DFT results

Task: estimate the r2SCAN with a full core hole result for an O atom (of a hydroxyl; neighbours Ga at 1.93 Å (which has 4 O), In at 2.36 Å (6 O), Zn at 2.44 Å (5 O); H at 0.967 Å; 0.97 Å from the defect) at interstitial H (charge +1; as a hydroxyl; nearest metals Ga at 2.5 Å, Zn at 2.7 Å, In at 2.9 Å, Ga at 3.0 Å and In at 3.0 Å) in a-InGaZnO4 at a low density of 5.24 g/cm³ (broadened by 1 eV, energy scale aligned to the experimental peak of ZnO) (remark: such values missed their lab check; a learned potential made the glass).
Answer: O K-edge absorption onset at a cross section of 0.25 Mb 533.24 eV, center of gravity of the O K-edge absorption from 528 to 548 eV 539.13 eV, energy position of peak 1 of 3 in the O K-edge X-ray absorption near-edge structure 534.6 eV, energy position of oxygen K-edge XANES peak 2 of 3 539.3 eV and O K-edge XANES peak position (peak 3 of 3) 545.4 eV

Task: estimate the r2SCAN with a full core hole result for an O atom (of a hydroxyl; neighbours Ga at 1.91 Å (which has 5 O), Ga at 1.91 Å (6 O); H at 0.971 Å; 0.97 Å from the defect) at interstitial H (charge +1; as a hydroxyl; nearest metals Ga at 2.3 Å, Ga at 2.4 Å, Ga at 2.7 Å, Ga at 2.9 Å and Ga at 3.1 Å) in amorphous Ga-Zn oxide (Ga:Zn = 5:1) (1 eV broadening, energy scale calibrated to ZnO's measured peak) (remark: such values missed their lab check; a learned potential made the glass).
Answer: O K-edge absorption onset at a cross section of 0.25 Mb 534.30 eV, center of gravity of the O K-edge absorption from 528 to 548 eV 539.83 eV, energy position of peak 1 of 2 in the O K-edge X-ray absorption near-edge structure 536.3 eV and energy position of oxygen K-edge XANES peak 2 of 2 540.6 eV

Q: What does LAK with a full core hole on r2SCAN geometries give for an O atom (neighbours Ga at 1.88 Å (which has 4 O), Zn at 1.94 Å (4 O), Zn at 2.05 Å (4 O), Zn at 2.27 Å (4 O); 2.79 Å from the defect) at an O vacancy (charge +2; the missing O was bonded to 4 Zn; nearest metals Zn at 2.1 Å, Zn at 2.6 Å, Zn at 2.7 Å, Zn at 2.8 Å and Zn at 3.4 Å) in amorphous Ga-Zn oxide (Ga:Zn = 1:5) (1 eV broadening, energy scale calibrated to ZnO's measured peak) (remark: such values missed their lab check; a learned potential made the glass)?
A: The O K-edge absorption onset at a cross section of 0.25 Mb is 531.65 eV, the center of gravity of the O K-edge absorption from 528 to 548 eV is 538.65 eV, the energy position of peak 1 of 5 in the O K-edge X-ray absorption near-edge structure is 534.7 eV, the energy position of oxygen K-edge XANES peak 2 of 5 is 536.5 eV, the O K-edge XANES peak position (peak 3 of 5) is 538.1 eV and the E_peak (O K-edge XAS, peak 4 of 5) is 541.5 eV.

Task: estimate the LAK with a full core hole on r2SCAN geometries result for an O atom (neighbours Ga at 1.88 Å (which has 5 O), Zn at 1.95 Å (4 O), Zn at 2.00 Å (4 O), In at 2.42 Å (6 O)) in amorphous 1:4:1 indium-gallium-zinc oxide (defect-free, melt-quenched sample 3, broadened by 1 eV, energy scale aligned to the experimental peak of ZnO) (remark: such values missed their lab check; a learned potential made the glass).
Answer: O K-edge absorption onset at a cross section of 0.25 Mb 531.94 eV, center of gravity of the O K-edge absorption from 528 to 548 eV 538.81 eV, energy position of peak 1 of 4 in the O K-edge X-ray absorption near-edge structure 534.8 eV, energy position of oxygen K-edge XANES peak 2 of 4 538.4 eV, O K-edge XANES peak position (peak 3 of 4) 541.7 eV and E_peak (O K-edge XAS, peak 4 of 4) 543.6 eV

Task: estimate the r2SCAN with a full core hole result for an O atom (neighbours In at 2.16 Å (which has 5 O), In at 2.21 Å (6 O), In at 2.22 Å (6 O), In at 2.31 Å (5 O)) in amorphous indium gallium oxide with an atomic In:Ga ratio of 2:1 (defect-free, melt-quenched sample 3, broadened by 1 eV, energy scale aligned to the experimental peak of ZnO) (remark: such values missed their lab check; a learned potential made the glass).
Answer: O K-edge absorption onset at a cross section of 0.25 Mb 531.58 eV, center of gravity of the O K-edge absorption from 528 to 548 eV 538.08 eV, energy position of peak 1 of 3 in the O K-edge X-ray absorption near-edge structure 533.1 eV, energy position of oxygen K-edge XANES peak 2 of 3 538.0 eV and O K-edge XANES peak position (peak 3 of 3) 546.5 eV

Task: estimate the r2SCAN with half a core hole result for an O atom (neighbours In at 2.22 Å (which has 5 O), In at 2.24 Å (5 O), Ga at 2.24 Å (5 O), In at 2.30 Å (5 O); 2.42 Å from the defect) at an O vacancy (charge +2; the missing O was bonded to 2 In and 1 Ga; nearest metals In at 1.9 Å, In at 2.3 Å, Ga at 2.6 Å, Ga at 3.1 Å and In at 3.2 Å) in amorphous indium gallium oxide with an atomic In:Ga ratio of 1:1 (broadened by 1 eV, energy scale aligned to the experimental peak of ZnO) (remark: such values missed their lab check; a learned potential made the glass).
Answer: O K-edge absorption onset at a cross section of 0.25 Mb 531.04 eV, center of gravity of the O K-edge absorption from 528 to 548 eV 537.87 eV, energy position of peak 1 of 2 in the O K-edge X-ray absorption near-edge structure 532.5 eV and energy position of oxygen K-edge XANES peak 2 of 2 535.6 eV

Task: estimate the r2SCAN with a full core hole result for an O atom (of a hydroxyl; neighbours Ga at 1.90 Å (which has 4 O), Ga at 2.15 Å (6 O), In at 2.59 Å (5 O); H at 0.986 Å; 0.99 Å from the defect) at interstitial H (charge +1; as a hydroxyl; nearest metals Ga at 2.3 Å, Ga at 2.7 Å, In at 2.7 Å, Ga at 2.8 Å and Ga at 2.9 Å) in amorphous In-Ga oxide (In:Ga = 1:2) (1 eV broadening, energy scale calibrated to ZnO's measured peak) (remark: such values missed their lab check; a learned potential made the glass; includes a lasting rearrangement of the glass).
Answer: O K-edge absorption onset at a cross section of 0.25 Mb 533.58 eV, center of gravity of the O K-edge absorption from 528 to 548 eV 539.66 eV, energy position of peak 1 of 2 in the O K-edge X-ray absorption near-edge structure 535.1 eV and energy position of oxygen K-edge XANES peak 2 of 2 540.2 eV

Q: What does LAK with a full core hole on r2SCAN geometries give for an O atom (of a hydroxyl; neighbours Zn at 2.06 Å (which has 4 O), Zn at 2.21 Å (4 O), Zn at 2.30 Å (5 O); H at 0.973 Å; 0.97 Å from the defect) at interstitial H (charge +1; as a hydroxyl; nearest metals Zn at 2.5 Å, Zn at 2.5 Å, Zn at 2.7 Å, Zn at 2.9 Å and Zn at 3.2 Å) in amorphous gallium zinc oxide with an atomic Ga:Zn ratio of 1:2 (broadened by 1 eV, energy scale aligned to the experimental peak of ZnO) (remark: such values missed their lab check; a learned potential made the glass; includes a lasting rearrangement of the glass)?
A: The O K-edge absorption onset at a cross section of 0.25 Mb is 533.17 eV, the center of gravity of the O K-edge absorption from 528 to 548 eV is 538.59 eV, the energy position of peak 1 of 2 in the O K-edge X-ray absorption near-edge structure is 535.4 eV and the energy position of oxygen K-edge XANES peak 2 of 2 is 538.0 eV.

Task: estimate the LAK with a full core hole on r2SCAN geometries result for an O atom (neighbours Zn at 1.89 Å (which has 4 O), Zn at 1.90 Å (4 O), Zn at 1.91 Å (4 O)) in amorphous gallium zinc oxide with an atomic Ga:Zn ratio of 1:1 (defect-free, melt-quenched sample 3, broadened by 1 eV, energy scale aligned to the experimental peak of ZnO) (remark: such values missed their lab check; a learned potential made the glass).
Answer: O K-edge absorption onset at a cross section of 0.25 Mb 531.59 eV, center of gravity of the O K-edge absorption from 528 to 548 eV 538.38 eV, energy position of peak 1 of 4 in the O K-edge X-ray absorption near-edge structure 533.2 eV, energy position of oxygen K-edge XANES peak 2 of 4 534.9 eV, O K-edge XANES peak position (peak 3 of 4) 540.1 eV and E_peak (O K-edge XAS, peak 4 of 4) 545.8 eV

Task: estimate the r2SCAN with a full core hole result for an O atom (of a hydroxyl; neighbours Zn at 2.02 Å (which has 4 O), In at 2.19 Å (6 O), In at 2.25 Å (6 O); H at 1.017 Å; 1.02 Å from the defect) at interstitial H (charge +1; as a hydroxyl; nearest metals Ga at 2.5 Å, In at 2.6 Å, Zn at 2.7 Å, In at 2.8 Å and Ga at 2.8 Å) in amorphous 2:3:1 indium-gallium-zinc oxide (broadened by 1 eV, energy scale aligned to the experimental peak of ZnO) (remark: such values missed their lab check; a learned potential made the glass).
Answer: O K-edge absorption onset at a cross section of 0.25 Mb 533.20 eV, center of gravity of the O K-edge absorption from 528 to 548 eV 539.79 eV, energy position of peak 1 of 2 in the O K-edge X-ray absorption near-edge structure 534.5 eV and energy position of oxygen K-edge XANES peak 2 of 2 539.1 eV

Task: estimate the r2SCAN with half a core hole result for an O atom (neighbours Zn at 1.98 Å (which has 4 O), Zn at 1.99 Å (4 O), Zn at 2.02 Å (4 O), In at 2.15 Å (5 O)) in amorphous indium zinc oxide with an atomic In:Zn ratio of 1:2 (defect-free, melt-quenched sample 4, broadened by 1 eV, energy scale aligned to the experimental peak of ZnO) (remark: such values missed their lab check; a learned potential made the glass).
Answer: O K-edge absorption onset at a cross section of 0.25 Mb 531.64 eV, center of gravity of the O K-edge absorption from 528 to 548 eV 538.35 eV and photon energy hν of the single maximum in the O K-edge photoabsorption cross-section 536.7 eV

Task: estimate the r2SCAN with a full core hole result for the mean spectrum of 8 random O atoms in amorphous 3:2:1 indium-gallium-zinc oxide (defect-free, melt-quenched sample 8, broadened by 1 eV, energy scale aligned to the experimental peak of ZnO) (remark: such values missed their lab check; a learned potential made the glass).
Answer: O K-edge absorption onset at a cross section of 0.25 Mb 532.11 eV, center of gravity of the O K-edge absorption from 528 to 548 eV 538.63 eV, energy position of peak 1 of 2 in the O K-edge X-ray absorption near-edge structure 534.4 eV and energy position of oxygen K-edge XANES peak 2 of 2 537.6 eV

Task: estimate the LAK with a full core hole on r2SCAN geometries result for an O atom (neighbours In at 2.10 Å (which has 4 O), In at 2.11 Å (5 O), In at 2.17 Å (5 O); 1.89 Å from the defect) at an O vacancy (charge +2; the missing O was bonded to 2 In and 1 Zn; nearest metals In at 2.4 Å, Zn at 2.6 Å, In at 2.8 Å, In at 3.0 Å and In at 3.1 Å) in amorphous In-Zn oxide (In:Zn = 2:1) (1 eV broadening, energy scale calibrated to ZnO's measured peak) (remark: such values missed their lab check; a learned potential made the glass).
Answer: O K-edge absorption onset at a cross section of 0.25 Mb 531.34 eV, center of gravity of the O K-edge absorption from 528 to 548 eV 538.25 eV, energy position of peak 1 of 3 in the O K-edge X-ray absorption near-edge structure 533.2 eV, energy position of oxygen K-edge XANES peak 2 of 3 537.1 eV and O K-edge XANES peak position (peak 3 of 3) 546.2 eV

Task: estimate the LAK with a full core hole on r2SCAN geometries result for an O atom (neighbours Ga at 1.87 Å (which has 4 O), In at 2.09 Å (5 O), In at 2.16 Å (5 O)) in amorphous In-Ga-Zn oxide (In:Ga:Zn = 3:1:1) (defect-free, quenched sample 6, 1 eV broadening, energy scale calibrated to ZnO's measured peak) (remark: such values missed their lab check; a learned potential made the glass).
Answer: O K-edge absorption onset at a cross section of 0.25 Mb 531.89 eV, center of gravity of the O K-edge absorption from 528 to 548 eV 538.57 eV, energy position of peak 1 of 4 in the O K-edge X-ray absorption near-edge structure 533.7 eV, energy position of oxygen K-edge XANES peak 2 of 4 536.1 eV, O K-edge XANES peak position (peak 3 of 4) 542.2 eV and E_peak (O K-edge XAS, peak 4 of 4) 545.4 eV

Q: What does r2SCAN with a full core hole give for an O atom (neighbours In at 2.14 Å (which has 5 O), In at 2.14 Å (6 O), In at 2.23 Å (6 O), In at 2.30 Å (6 O)) in amorphous indium zinc oxide with an atomic In:Zn ratio of 5:1 (defect-free, melt-quenched sample 6, broadened by 1 eV, energy scale aligned to the experimental peak of ZnO) (remark: such values missed their lab check; a learned potential made the glass)?
A: The O K-edge absorption onset at a cross section of 0.25 Mb is 531.76 eV, the center of gravity of the O K-edge absorption from 528 to 548 eV is 538.05 eV, the energy position of peak 1 of 2 in the O K-edge X-ray absorption near-edge structure is 533.6 eV and the energy position of oxygen K-edge XANES peak 2 of 2 is 539.3 eV.

Q: What does r2SCAN with a full core hole give for an O atom (neighbours Ga at 1.94 Å (which has 4 O), Zn at 2.00 Å (4 O), Zn at 2.02 Å (3 O), Zn at 2.04 Å (4 O); 2.5 Å from the defect) at an O vacancy (charge 0; the missing O was bonded to 2 In and 2 Zn; nearest metals Zn at 1.6 Å, In at 1.9 Å, In at 2.4 Å, Zn at 2.6 Å and Ga at 3.3 Å) in amorphous 1:1:2 indium-gallium-zinc oxide (broadened by 1 eV, energy scale aligned to the experimental peak of ZnO) (remark: such values missed their lab check; a learned potential made the glass)?
A: The O K-edge absorption onset at a cross section of 0.25 Mb is 532.45 eV, the center of gravity of the O K-edge absorption from 528 to 548 eV is 538.57 eV, the energy position of peak 1 of 2 in the O K-edge X-ray absorption near-edge structure is 534.5 eV and the energy position of oxygen K-edge XANES peak 2 of 2 is 544.8 eV.

Task: estimate the r2SCAN with a full core hole result for an O atom (neighbours Ga at 1.93 Å (which has 5 O), Zn at 1.98 Å (4 O), In at 2.25 Å (5 O), In at 2.37 Å (5 O); 2.55 Å from the defect) at an O vacancy (charge 0; the missing O was bonded to 1 In, 1 Ga and 1 Zn; nearest metals Ga at 1.4 Å, In at 1.8 Å, Zn at 2.0 Å, In at 3.6 Å and In at 3.8 Å) in amorphous 2:1:1 indium-gallium-zinc oxide (broadened by 1 eV, energy scale aligned to the experimental peak of ZnO) (remark: such values missed their lab check; a learned potential made the glass).
Answer: O K-edge absorption onset at a cross section of 0.25 Mb 531.54 eV, center of gravity of the O K-edge absorption from 528 to 548 eV 538.54 eV, energy position of peak 1 of 4 in the O K-edge X-ray absorption near-edge structure 533.6 eV, energy position of oxygen K-edge XANES peak 2 of 4 536.8 eV, O K-edge XANES peak position (peak 3 of 4) 540.2 eV and E_peak (O K-edge XAS, peak 4 of 4) 543.6 eV

Q: What does LAK with a full core hole on r2SCAN geometries give for an O atom (neighbours Zn at 1.95 Å (which has 4 O), Zn at 1.98 Å (4 O), Zn at 1.98 Å (4 O), Zn at 2.04 Å (4 O)) in amorphous 2:1:3 indium-gallium-zinc oxide (defect-free, melt-quenched sample 4, broadened by 1 eV, energy scale aligned to the experimental peak of ZnO) (remark: such values missed their lab check; a learned potential made the glass)?
A: The O K-edge absorption onset at a cross section of 0.25 Mb is 531.83 eV, the center of gravity of the O K-edge absorption from 528 to 548 eV is 538.55 eV, the energy position of peak 1 of 2 in the O K-edge X-ray absorption near-edge structure is 537.5 eV and the energy position of oxygen K-edge XANES peak 2 of 2 is 543.9 eV.

Task: estimate the r2SCAN with half a core hole result for an O atom (neighbours Ga at 1.82 Å (which has 5 O), In at 2.07 Å (5 O), In at 2.08 Å (6 O)) in amorphous indium gallium oxide with an atomic In:Ga ratio of 1:5 (defect-free, melt-quenched sample 5, broadened by 1 eV, energy scale aligned to the experimental peak of ZnO) (remark: such values missed their lab check; a learned potential made the glass).
Answer: O K-edge absorption onset at a cross section of 0.25 Mb 532.19 eV, center of gravity of the O K-edge absorption from 528 to 548 eV 539.07 eV, energy position of peak 1 of 4 in the O K-edge X-ray absorption near-edge structure 533.8 eV, energy position of oxygen K-edge XANES peak 2 of 4 537.5 eV, O K-edge XANES peak position (peak 3 of 4) 539.6 eV and E_peak (O K-edge XAS, peak 4 of 4) 545.4 eV